Calculated properties

BaCF (space group C2/m) was studied in HSE06, where its volume equals 21.5 Å³/atom.